Calculated properties

| crystal | space group | system | method | remark | result |
|---|---|---|---|---|---|
| Li12As2BiP | #44 | under uniaxial strain of -1.2% in the [010] direction | GGA-PBEsol | doubtful | hole effective mass (harmonic mean over directions) 0.393 m_e |
| CaInAlSe4 | #82 | biaxially strained by +2% in the (100) plane | GLLB-SC | - | hole effective mass (harmonic mean over directions) 1.438 m_e |
| CuBGeS4 | #82 | - | HSE | doubtful | hole effective mass (harmonic mean over directions) 0.799 m_e |
| CsRbVF2Br4 | #119 | - | r²SCAN | - | hole effective mass (harmonic mean over directions) 4.248 m_e; maximum atom-resolved spin moment 0.983 μ_B |
| MnC18N5H16O4 | #2 | under uniaxial strain of +3% in the [001] direction | mBEEF | doubtful | hole effective mass (harmonic mean over directions) 1.470 m_e |
| Zn4SeTe2S | #8 | under uniaxial strain of +1.6% in the [001] direction | optB88-vdW | - | hole effective mass (harmonic mean over directions) 0.257 m_e; E_strain 1.269 meV atom⁻¹; uniaxial tensile stress (negative in compression) 1.012 GPa |
| Ba2Pb4TiO8 | I4/mmm | - | GGA-PBEsol | - | hole effective mass (harmonic mean over directions) 0.302 m_e; median optical excitation energy 3.962 eV |
| P2S2Se | #166 | - | rev-vdW-DF2 | - | hole effective mass (harmonic mean over directions) 0.358 m_e; Hill shear modulus 27.51 GPa; modulus of elasticity (Hill average) 68.29 GPa; C11 125.5 GPa; C12 45.79 GPa |
| C8O4Te2 | #58 | - | r²SCAN+D4 | - | hole effective mass (harmonic mean over directions) 0.654 m_e |
| CaSnTeO6 | #149 | under uniaxial strain of +2% in the [1-100] direction | r²SCAN | - | hole effective mass (harmonic mean over directions) 3.492 m_e; E_strain 2.934 meV atom⁻¹; uniaxial tensile stress (negative in compression) 3.660 GPa |
| KTaF6 | #166 | - | GGA-PBEsol | doubtful | hole effective mass (harmonic mean over directions) 5.112 m_e |
| HfZrTiPtS8 | #10 | - | r²SCAN+rVV10 | doubtful | hole effective mass (harmonic mean over directions) 0.395 m_e |
| C4H10N12O8 | #15 | pressurized to 3 GPa | r²SCAN+D3(BJ) | doubtful: the k-points may have missed a band edge, or a crossing of bands | hole effective mass (harmonic mean over directions) 2.064 m_e |
| BaMg2Si2O7 | #15 | under uniaxial strain of +2% in the [100] direction | r²SCAN | - | hole effective mass (harmonic mean over directions) 5.473 m_e; E_strain 1.119 meV atom⁻¹; uniaxial tensile stress (negative in compression) 1.324 GPa |
| SnS2 | #14 | - | LDA | doubtful | hole effective mass (harmonic mean over directions) 0.746 m_e |
| MgCu2TiTe4 | #82 | - | r²SCAN | doubtful | hole effective mass (harmonic mean over directions) 0.859 m_e |
| CuAlTe2 | #40 | - | r²SCAN | doubtful: the gap is so narrow that the bands may be inverted | hole effective mass (harmonic mean over directions) 0.297 m_e |
| Al7P6Sb | Cm | - | MS2 | - | hole effective mass (harmonic mean over directions) 0.374 m_e |
| YGaN2 | #12 | lattice fixed to that of YInN2 | GGA-PBEsol | - | hole effective mass (harmonic mean over directions) 0.321 m_e |
| CHCl3 | #173 | pressurized to 3 GPa | r²SCAN+D3(BJ) | doubtful | hole effective mass (harmonic mean over directions) 2.943 m_e |
| NaHSe | #12 | - | r²SCAN+D3(BJ) | - | hole effective mass (harmonic mean over directions) 1.152 m_e; median optical excitation energy 7.290 eV; total-energy difference E − E_P4/nmm 42.55 meV atom⁻¹ |
| InGa4P2As3 | #44 | - | SCAN | - | hole effective mass (harmonic mean over directions) 0.317 m_e |
| Pb4SbBr5 | #12 | - | GGA-PBEsol | - | hole effective mass (harmonic mean over directions) 0.215 m_e; Hill shear modulus 7.81 GPa; modulus of elasticity (Hill average) 19.82 GPa; Hill-averaged Poisson ratio 0.269; isotropic aggregate VP 1.989 km s⁻¹ |
| C6H6N4O2 | #2 | - | r²SCAN+D3(BJ)-ATM | doubtful | hole effective mass (harmonic mean over directions) 4.569 m_e |
| SnWO5 | #5 | under uniaxial strain of +3% in the [010] direction | LDA | - | hole effective mass (harmonic mean over directions) 3.062 m_e |
| SrHfO3 | #63 | - | r²SCAN | - | hole effective mass (harmonic mean over directions) 2.400 m_e |
| GeSi5 | #13 | biaxially strained by +1% in the (001) plane | BEEF-vdW | - | hole effective mass (harmonic mean over directions) 0.205 m_e; E_strain 2.035 meV atom⁻¹; direction-averaged in-plane stress σip (positive for tension) 1.583 GPa |
| HgBe7S6Se2 | #156 | - | r²SCAN-L | - | hole effective mass (harmonic mean over directions) 0.841 m_e |
| alpha-TeO2 | - | biaxially strained by +2% in the (001) plane | LAK | - | hole effective mass (harmonic mean over directions) 2.759 m_e; median optical excitation energy 6.654 eV; E_strain 2.602 meV atom⁻¹; direction-averaged in-plane stress σip (positive for tension) 1.649 GPa |
| Ba3GeTe4 | #123 | - | TASK | doubtful | hole effective mass (harmonic mean over directions) 0.286 m_e |
| Rb2GeBr2I2 | #139 | (001) biaxial strain, ε∥ = +2%, ε⊥ = 0 | GGA-PBEsol | - | hole effective mass (harmonic mean over directions) 0.198 m_e; E_strain 4.185 meV atom⁻¹; direction-averaged in-plane stress σip (positive for tension) 0.859 GPa |
| moganite (SiO2) | - | biaxially strained by +0.8% in the (010) plane | r²SCAN | - | hole effective mass (harmonic mean over directions) 3.120 m_e; E_strain 0.117 meV atom⁻¹; direction-averaged in-plane stress σip (positive for tension) 0.687 GPa |